Computed values

DFT-HSE06 run on an O vacancy with 2 La in place of 2 Hf beside it near the interface of monoclinic HfO2(001) on amorphous SiO2, 0.2 Å into the monoclinic HfO2 from interface 1 (remark: one site in one model; one charge is only metastable; the defect moves or rebonds away from this site; this method missed its lab check) finished: transition level above valence band of monoclinic HfO2 (0/-1) = 5.83 eV